r²SCAN+rVV10 with HSE06 band edges predicts that a Fe dopant on a Pd site in PdSeO₃ (palladium(II) selenite) in C2/m (in equilibrium with the phases into which the crystal would decompose) has a formation energy (charge +1, Fermi level at VBM) of 0.60 eV and a formation energy (charge 0, Fermi level at VBM) of 1.27 eV.
r²SCAN+rVV10 with HSE06 band edges predicts that a vacancy on the Cd sublattice in chalcopyrite cadmium tin diarsenide (in the growth that favours it most) has a formation energy (charge +2, Fermi level at VBM) of 2.12 eV, a formation energy (charge 0, Fermi level at VBM) of 1.97 eV, a formation energy (charge -1, Fermi level at VBM) of 1.99 eV and a formation energy (charge -2, Fermi level at VBM) of 2.08 eV.
r²SCAN gives a dilute Al solute in PbAgTb in P6₃mc (remark: it replaces Pb) a solution energy E_sol at solute saturation of -0.11 eV and a change in volume on solute incorporation of -8.7 Å³ per solute atom.
r²SCAN gives the (10-12) face of lead chlorapatite (Pb₅(PO₄)₃Cl) (terminated by O (out of Pb₂O), with a half layer of Pb₂O₂, O, a half layer of Pb₂P₂O₂, a half layer of Pb₂O₂, 2 Pb (out of Pb₂O) and O beneath) a directionally averaged tensile surface stress of 0.2 N/m.